DFT results

Formula  Space group  Theory  Cell volume per atom [Å³ per atom]
Ga7NSb6  R3m  r²SCAN  26.4